Simulation summary

Crystal  Functional  Remark  Separation work [J m⁻²]  Wad (capped at 2γ_metal) [J m⁻²]  Equilibrium wetting angle θeq [°]
Ta(110)/NiSi(011) (MnP structure) stack  r2SCAN+rVV10  this method failed its lab check  3.97  3.97  67